LDA run on orthorhombic AgAsS (Pnma), neutral As-on-S antisite defect (AsS), vs. pure elements, 48 atoms/cell (remark: doubtful: it includes the strain energy of another functional's geometry) finished: E_form = 1.01 eV
PBEsol run on monoclinic SrPb2C3O9 (C2) finished: me* = 1.18 mₑ
TM run on tetragonal LaPtGeN (P4/nmm) finished: density of electronic states g(E) within roughly 0.4 eV on either side of the Fermi level = 0.347 states/eV per atom
r2SCAN+rVV10 run on rhombohedral FePbO3 (R-3), two-dimensional structure, thickness 1 layer finished: E_vac − EF = 3.99 eV
HSEsol run on tetragonal NbPd2 (I4/mmm), (110) facet, 11.8-Å-thick slab finished: density of electronic states g(E) within roughly 0.2 eV on either side of the Fermi level = 0.500 states/eV per atom
PBEsol run on cubic CrIr7 (Fm-3m) finished: density of electronic states g(E) within roughly 0.4 eV on either side of the Fermi level = 0.871 states/eV per atom, degree of spin polarisation around EF = 11.91 %, maximum spin magnetic moment on a single atom = 1.810 μ_B
r2SCAN run on tetragonal VPt14Zn (P4/mmm) finished: density of electronic states g(E) within roughly 0.4 eV on either side of the Fermi level = 1.042 states/eV per atom
r2SCAN run on monoclinic TaSn3S6Se2 (Pm) finished: density of electronic states g(E) within roughly 0.4 eV on either side of the Fermi level = 0.174 states/eV per atom